When Ag1 Au1 Mg2 (space group P4/mmm, #123) is calculated with TPSS (remark: doubtful: the cell and its end members may not have kept one structure), the energy of mixing from MgAg and MgAu in the Pm-3m structure is -5.359 meV/atom.